Task: estimate the PET-MAD-S 1.6 (machine-learned potential) result for SrSnZnSb2 in Cmc21 (on the lattice of BaSnZnSb2) (remark: without LO-TO splitting).
Answer: highest Γ-point phonon frequency 146 cm^-1

Q: What does r2SCAN give for Al2As2GaP in P3m1 (pressure: 1 GPa)?
A: The lowest Γ-point phonon frequency excluding acoustic modes (imaginary reported as negative) is 64.16 cm^-1, the lattice thermal conductivity at room temperature, averaged over x, y and z is 39.14 W m-1 K-1, the 300 K lattice thermal conductivity (LTC) transverse to the c axis is 44.59 W m-1 K-1, the c-axis κ_lat at room temperature is 28.23 W m-1 K-1 and the directionally averaged lattice thermal conductivity at room temperature without isotope scattering is 39.66 W m-1 K-1.

Q: What does PBEsol give for AsPtSc in F-43m?
A: The incompressibility is 131 GPa.

Task: estimate the r2SCAN result for AuKNa2O2 in Pnnm.
Answer: ΔHf -1.21 eV atom⁻¹